{"formula": "N substituting for O in a stack of a-HfO2 and a-SiO2 between TiN(001) electrodes, with 1.7 extra O per nm²", "case": "7.2 Å from the electrode's outer plane at interface 1 (with the amorphous HfO2), in the amorphous HfO2, at a site bonded to 3 Hf, 8.6×10¹³ per cm²", "xc": "LAK", "remark": "one site in one model; the charge is unsure", "charge state q(E_F = E_F,electrode) [e]": -1}